DFT results

Cd₂SnPbGe₂P₂As₂ (P1), -1.6% isotropic strain within the (100) plane by DFT-r2SCAN -> longest distance from P to its first shell of neighbours 2.699 Å, strain normal to the (100) plane 1.189 %
ordered AlP₀.₇₅Sb₀.₂₅ (Amm2), under uniaxial strain of -1.2% in the [100] direction by DFT-r2SCAN -> longest distance from P to its first shell of neighbours 2.452 Å, mean transverse strain 0.288 %
OsSi₄P₄ (P1), under uniaxial strain of -1.5% in the [010] direction by DFT-r2SCAN -> longest distance from P to its first shell of neighbours 2.440 Å, mean transverse strain 0.338 %
YPSe4 (P-1), at 0.5 GPa by HSE06+D3 -> longest distance from P to its first shell of neighbours 2.217 Å, change in volume -3.248 %